DFT results

According to r2SCAN+rVV10, triclinic C$_{10}$H$_{24}$GaN$_{3}$ (P$\bar{1}$) has a N 2p PDOS per atom integrated over occupied states of 3.4, an occupied N 2p band center relative to the valence band maximum of -4.35 eV, a H 1s PDOS per atom integrated over occupied states of 0.7, an occupied H 1s band center relative to the valence band maximum of -5.37 eV, a Ga 4s PDOS per atom integrated over occupied states of 0.9 and an occupied Ga 4s band center relative to the valence band maximum of -5.49 eV. At the r2SCAN+rVV10 level, triclinic C$_{15}$H$_{12}$N$_{4}$O$_{4}$ (P$\bar{1}$) shows a N 2p PDOS per atom integrated over occupied states of 3.7 and an occupied N 2p band center relative to the valence band maximum of -5.42 eV. According to r²SCAN, monoclinic AuAg$_{3}$La$_{6}$ (P2$_{1}$/m) has a La 5d PDOS per atom integrated over occupied states of 2.3, a mean energy of the filled lanthanum 5d states measured from the Fermi level of -1.43 eV, a La 4f PDOS per atom integrated over occupied states of 0.1, a mean energy of the filled lanthanum 4f states measured from the Fermi level of -1.46 eV, an Ag 4d PDOS per atom integrated over occupied states of 9.7 and a mean energy of the filled silver 4d states measured from the Fermi level of -5.22 eV. According to r²SCAN, tetragonal RuZnLaBaO$_{6}$ (I$\bar{4}$) has a Zn 3d PDOS per atom integrated over occupied states of 9.9, an occupied Zn 3d band center relative to the valence band maximum of -5.03 eV, a Ru 4d PDOS per atom integrated over occupied states of 5.6, an occupied Ru 4d band center relative to the valence band maximum of -4.06 eV, an O 2p PDOS per atom integrated over occupied states of 5.0 and an occupied O 2p band center relative to the valence band maximum of -2.71 eV. According to r²SCAN, La5InAl4 (P4/mmm) has a La 5d PDOS per atom integrated over occupied states of 2.3, a mean energy of the filled lanthanum 5d states measured from the Fermi level of -1.86 eV, a La 4f PDOS per atom integrated over occupied states of 0.1, a mean energy of the filled lanthanum 4f states measured from the Fermi level of -1.01 eV, an In 5s PDOS per atom integrated over occupied states of 1.2 and a mean energy of the filled indium 5s states measured from the Fermi level of -5.33 eV. According to r²SCAN, monoclinic Hf$_{3}$ScY$_{2}$N$_{6}$ (C2/m) has an Y 4d PDOS per atom integrated over occupied states of 1.7, a mean energy of the filled yttrium 4d states measured from the Fermi level of -4.15 eV, a Sc 3d PDOS per atom integrated over occupied states of 1.5, a mean energy of the filled scandium 3d states measured from the Fermi level of -3.75 eV, a Hf 5d PDOS per atom integrated over occupied states of 2.2 and a mean energy of the filled hafnium 5d states measured from the Fermi level of -4.67 eV. According to r²SCAN, monoclinic FeCo$_{3}$Se$_{4}$ (Cm) has a Co 3d PDOS per atom integrated over occupied states of 7.6, a mean energy of the filled cobalt 3d states measured from the Fermi level of -2.73 eV, a Fe 3d PDOS per atom integrated over occupied states of 6.5, a mean energy of the filled iron 3d states measured from the Fermi level of -3.52 eV, a Se 4p PDOS per atom integrated over occupied states of 4.7 and a mean energy of the filled selenium 4p states measured from the Fermi level of -3.78 eV. According to r²SCAN, tetragonal InZn$_{2}$Rh$_{4}$Mg (P4/mmm) has an In 5p PDOS per atom integrated over occupied states of 2.3 and a mean energy of the filled indium 5p states measured from the Fermi level of -3.61 eV. According to r²SCAN, Y3Rh2IrSn3 (P-62m) has a Sn 5s PDOS per atom integrated over occupied states of 1.3, a mean energy of the filled tin 5s states measured from the Fermi level of -7.82 eV, a Sn 5p PDOS per atom integrated over occupied states of 2.8 and a mean energy of the filled tin 5p states measured from the Fermi level of -2.94 eV. According to r2SCAN+rVV10, triclinic C$_{13}$H$_{10}$N$_{2}$O$_{3}$ (P$\bar{1}$) has a N 2p PDOS per atom integrated over occupied states of 3.6 and an occupied N 2p band center relative to the valence band maximum of -4.50 eV. At the r2SCAN+rVV10 level, monoclinic Sn$_{2}$PbGeBr$_{8}$ (P2/m) shows a Ge 4s PDOS per atom integrated over occupied states of 2.0, an occupied Ge 4s band center relative to the valence band maximum of -6.86 eV, a Ge 4p PDOS per atom integrated over occupied states of 1.6, a Br 4p PDOS per atom integrated over occupied states of 5.3 and an occupied Br 4p band center relative to the valence band maximum of -2.77 eV. According to r²SCAN, Zn2GeO4 (R-3) has an O 2p PDOS per atom integrated over occupied states of 5.2 and an occupied O 2p band center relative to the valence band maximum of -2.58 eV. According to r2SCAN+rVV10, Ba2Br3Cl (P-4m2) has a Ba 5p PDOS per atom integrated over occupied states of 6.0, an occupied Ba 5p band center relative to the valence band maximum of -11.06 eV, a Br 4p PDOS per atom integrated over occupied states of 5.8, an occupied Br 4p band center relative to the valence band maximum of -1.10 eV, a Cl 3p PDOS per atom integrated over occupied states of 5.8 and an occupied Cl 3p band center relative to the valence band maximum of -1.43 eV. At the r2SCAN+U level, triclinic Mn$_{2}$Ni$_{3}$Li$_{5}$O$_{10}$ (P$\bar{1}$) shows a Ni 3d PDOS per atom integrated over occupied states of 8.2, an occupied Ni 3d band center relative to the valence band maximum of -3.05 eV, a Mn 3d PDOS per atom integrated over occupied states of 4.8, an occupied Mn 3d band center relative to the valence band maximum of -4.15 eV, an O 2p PDOS per atom integrated over occupied states of 5.1 and an occupied O 2p band center relative to the valence band maximum of -3.08 eV. According to r²SCAN, orthorhombic NiNbTa (Fddd) has a Ta 5d PDOS per atom integrated over occupied states of 4.0, a mean energy of the filled tantalum 5d states measured from the Fermi level of -2.14 eV, a Nb 4d PDOS per atom integrated over occupied states of 4.3, a mean energy of the filled niobium 4d states measured from the Fermi level of -2.11 eV, a Ni 3d PDOS per atom integrated over occupied states of 8.7 and a mean energy of the filled nickel 3d states measured from the Fermi level of -2.78 eV. According to r²SCAN, orthorhombic PtSc$_{2}$P (Amm2) has a Sc 3d PDOS per atom integrated over occupied states of 1.8, a mean energy of the filled scandium 3d states measured from the Fermi level of -2.89 eV, a Pt 5d PDOS per atom integrated over occupied states of 8.9, a mean energy of the filled platinum 5d states measured from the Fermi level of -4.13 eV, a P 3p PDOS per atom integrated over occupied states of 4.1 and a mean energy of the filled phosphorus 3p states measured from the Fermi level of -3.99 eV. At the r2SCAN+U+rVV10 level, monoclinic MnBaKBr$_{5}$ (C2/c) shows a K 3p PDOS per atom integrated over occupied states of 6.0, an occupied K 3p band center relative to the valence band maximum of -12.13 eV, a Ba 5p PDOS per atom integrated over occupied states of 6.0, an occupied Ba 5p band center relative to the valence band maximum of -11.18 eV, a Mn 3d PDOS per atom integrated over occupied states of 5.2 and an occupied Mn 3d band center relative to the valence band maximum of -2.75 eV. According to r²SCAN, cubic GaCuRhMn (F$\bar{4}$3m) has a Ga 4s PDOS per atom integrated over occupied states of 1.2, a mean energy of the filled gallium 4s states measured from the Fermi level of -7.51 eV, a Ga 4p PDOS per atom integrated over occupied states of 2.7 and a mean energy of the filled gallium 4p states measured from the Fermi level of -3.86 eV. At the r²SCAN level, orthorhombic Ga$_{2}$Au$_{2}$Sc$_{5}$ (Cmce) shows a Sc 3d PDOS per atom integrated over occupied states of 1.8, a mean energy of the filled scandium 3d states measured from the Fermi level of -1.70 eV, an Au 5d PDOS per atom integrated over occupied states of 9.6, a mean energy of the filled gold 5d states measured from the Fermi level of -5.11 eV, a Ga 4s PDOS per atom integrated over occupied states of 1.2 and a mean energy of the filled gallium 4s states measured from the Fermi level of -6.44 eV. According to r2SCAN+rVV10, HgCdSe2 (R3m) has a Hg 5d PDOS per atom integrated over occupied states of 10, a mean energy of the filled mercury 5d states measured from the Fermi level of -6.51 eV, a Cd 4d PDOS per atom integrated over occupied states of 10, a mean energy of the filled cadmium 4d states measured from the Fermi level of -8.19 eV, a Se 4p PDOS per atom integrated over occupied states of 5.1 and a mean energy of the filled selenium 4p states measured from the Fermi level of -2.36 eV. At the r²SCAN level, Ti2Nb4Zn3C3 (C2/c) shows a C 2p PDOS per atom integrated over occupied states of 3.2 and a mean energy of the filled carbon 2p states measured from the Fermi level of -4.15 eV. At the r²SCAN level, hexagonal NiSc$_{6}$Sb$_{2}$ (P$\bar{6}$2m) shows a Sb 5p PDOS per atom integrated over occupied states of 4.0 and a mean energy of the filled antimony 5p states measured from the Fermi level of -3.42 eV. At the r²SCAN level, tetragonal RuGdSi (P4/nmm) shows a Gd 5d PDOS per atom integrated over occupied states of 2.1, a mean energy of the filled gadolinium 5d states measured from the Fermi level of -2.26 eV, a Gd 4f PDOS per atom integrated over occupied states of 7.0, a mean energy of the filled gadolinium 4f states measured from the Fermi level of -5.32 eV, a Ru 4d PDOS per atom integrated over occupied states of 7.5 and a mean energy of the filled ruthenium 4d states measured from the Fermi level of -2.62 eV. At the r2SCAN+rVV10 level, monoclinic C$_{7}$H$_{9}$BrCuN (C2/c) shows a C 2p PDOS per atom integrated over occupied states of 2.7, an occupied C 2p band center relative to the valence band maximum of -6.23 eV, a Br 4p PDOS per atom integrated over occupied states of 5.6 and an occupied Br 4p band center relative to the valence band maximum of -3.69 eV. At the r²SCAN level, Nb8Au (I4/mmm) shows a Nb 4d PDOS per atom integrated over occupied states of 4.2, a mean energy of the filled niobium 4d states measured from the Fermi level of -1.82 eV, an Au 5d PDOS per atom integrated over occupied states of 9.4 and a mean energy of the filled gold 5d states measured from the Fermi level of -5.64 eV. According to r²SCAN, YMgSi2 (Pnma) has an Y 4d PDOS per atom integrated over occupied states of 2.4, a mean energy of the filled yttrium 4d states measured from the Fermi level of -2.71 eV, a Si 3p PDOS per atom integrated over occupied states of 3.3 and a mean energy of the filled silicon 3p states measured from the Fermi level of -3.82 eV. According to r²SCAN, cubic IrCdBa$_{2}$O$_{6}$ (Fm$\bar{3}$m) has an O 2p PDOS per atom integrated over occupied states of 5.1 and an occupied O 2p band center relative to the valence band maximum of -2.67 eV. At the r²SCAN level, orthorhombic AgCuSr$_{2}$ (Amm2) shows a Cu 3d PDOS per atom integrated over occupied states of 9.9, a mean energy of the filled copper 3d states measured from the Fermi level of -2.72 eV, an Ag 4d PDOS per atom integrated over occupied states of 9.9 and a mean energy of the filled silver 4d states measured from the Fermi level of -5.19 eV. At the r²SCAN level, 6H-Ir$_{2}$InBa$_{3}$O$_{9}$ shows an Ir 5d PDOS per atom integrated over occupied states of 6.5, a mean energy of the filled iridium 5d states measured from the Fermi level of -4.24 eV, an O 2p PDOS per atom integrated over occupied states of 5.0 and a mean energy of the filled oxygen 2p states measured from the Fermi level of -3.55 eV. At the r²SCAN level, monoclinic PdRhLa$_{2}$ (C2/m) shows a La 5d PDOS per atom integrated over occupied states of 2.1, a mean energy of the filled lanthanum 5d states measured from the Fermi level of -2.26 eV, a La 4f PDOS per atom integrated over occupied states of 0.2, a mean energy of the filled lanthanum 4f states measured from the Fermi level of -2.10 eV, a Rh 4d PDOS per atom integrated over occupied states of 8.4 and a mean energy of the filled rhodium 4d states measured from the Fermi level of -2.40 eV. At the r²SCAN level, tetragonal Ni$_{15}$NbSb$_{4}$ (P4/mmm) shows a Sb 5p PDOS per atom integrated over occupied states of 3.6 and a mean energy of the filled antimony 5p states measured from the Fermi level of -5.43 eV. At the r²SCAN level, tetragonal Rh$_{5}$La$_{2}$P$_{2}$ (P4/mmm) shows a La 5d PDOS per atom integrated over occupied states of 2.1, a mean energy of the filled lanthanum 5d states measured from the Fermi level of -3.03 eV, a La 4f PDOS per atom integrated over occupied states of 0.3, a mean energy of the filled lanthanum 4f states measured from the Fermi level of -2.13 eV, a Rh 4d PDOS per atom integrated over occupied states of 8.3 and a mean energy of the filled rhodium 4d states measured from the Fermi level of -2.69 eV.